## LiNa2CuSe2 (P-6m2)
PBEsol results
volume: 20 Å³/atom

## SrPbTi2O6 (P4/mmm)
HSE06 results
computed smallest direct gap: 3.394 eV

## SiGe (R-3m)
LDA results
lowest optical phonon at the zone centre (negative if imaginary): 81.74 cm⁻¹

## SnPtS3Se, sheet, +1.5% uniaxial strain along a shortest lattice vector
PBE0@PBE results
computed smallest direct gap: 3.120 eV